DFT results

crystal & theory & wavenumber ν̃ of the most intense IR line [cm-1] & band strength A of the most intense IR absorption [km/mol] & summed IR intensity ΣI_IR [km/mol] & largest ω_LO among the polar modes [cm-1] \\
\hline
Ruddlesden-Popper Ba₂ZrO₄ & DFT-r2SCAN & 221 & 1877 & 7600 & 643 \\